{"formula": "WMo2Si2C5", "sg": "R3m", "xc": "DFT-PBEsol", "E_form [eV per atom]": 0.32}
{"formula": "Zn2SbFe3O8", "sg": "R-3m", "xc": "optPBE-vdW", "E_form [eV per atom]": -1.45}
{"formula": "Co2Al3", "sg": "I4/mmm", "xc": "PBEsol+SOC", "electronic DOS in a window of about ±0.2 eV centered on the Fermi energy [states/eV per atom]": 0.448, "maximum site-projected spin moment [μB]": 0.563, "largest single-atom μ_orb (magnitude) [μB]": 0.025}
{"formula": "Sc2GeS4", "sg": "C2/m", "xc": "HLE16", "calculated lowest direct band-gap energy E_dir [eV]": 1.405}
{"formula": "Ge2Bi2Te5", "sg": "Cm", "case": "biaxially strained by +0.8% in the (100) plane", "xc": "DFT-r2SCAN", "strain energy per atom [meV per atom]": 0.982, "mean in-plane stress (negative in compression) [GPa]": 0.649}
{"formula": "Ti2RuCoSb2", "sg": "R3m", "xc": "SevenNet-0 (machine-learned potential)", "C44 [GPa]": 32.14, "VRH Poisson's ratio": 0.393, "polycrystalline longitudinal sound velocity [km/s]": 4.612, "aggregate shear-wave velocity VS [km/s]": 1.937, "θD from the mean sound velocity [K]": 246.9}
{"formula": "In2AlSe4", "sg": "I-4", "case": "biaxially strained by +0.75% in the (001) plane", "xc": "MGGAC", "electronic DOS in a window of about ±0.2 eV centered on the Fermi energy [states/eV per atom]": 0.348}
{"formula": "HfTi2CrC4", "sg": "C2/m", "xc": "DFT-r2SCAN", "magnetic moment per atom [μB/atom]": 0.23}
{"formula": "Li8TeSe3O16", "sg": "P2", "xc": "DFT-HSE06", "lattice parameter a [angstrom]": 5.890, "unit-cell parameter b [angstrom]": 5.907, "lattice parameter c [angstrom]": 7.974, "density ρ [g/cm^3]": 4.046, "average nearest-neighbor distance [angstrom]": 1.823, "interaxial angle β in the conventional cell [degrees]": 90.62}
{"formula": "Ti2Ru4Ni2Al3Si", "sg": "I4mm", "case": "biaxially strained by -1% in the (001) plane", "xc": "DFT-PBEsol", "electronic DOS in a window of about ±0.4 eV centered on the Fermi energy [states/eV per atom]": 0.394, "strain energy per atom [meV per atom]": 3.757, "mean in-plane stress (negative in compression) [GPa]": -4.365}
{"formula": "InAl2", "sg": "P-3m1", "case": "biaxially strained by -2% in the (0001) plane", "xc": "DFT-r2SCAN", "remark": "without LO-TO splitting", "top zone-centre optical mode [cm⁻¹]": 266}
{"formula": "Sr2Zr3O8", "sg": "C2/m", "case": "at 8 GPa", "xc": "DFT (LDA)", "calculated lowest direct band-gap energy E_dir [eV]": 4.065}